{"compound": "a shorted capacitor of polar (Pca21) Hf0.5Zr0.5O2 (001) between O-ended IrO2(100) electrodes", "system": "8 cation planes thick, ordered alloy, rutile IrO2 strained to fit the film, abrupt single-domain model, polarization counted from cubic fluorite, with 1 O added for each outermost cation at its top interface", "method": "RPBE on r2SCAN+rVV10 geometries", "remark": "not checked against measurements; carriers spilled into the film in r2SCAN+rVV10, so barriers and fields reflect a pinned band edge, not the interface", "difference in average electron barrier height of the two interfaces (polarization up minus down) [eV]": 1.46}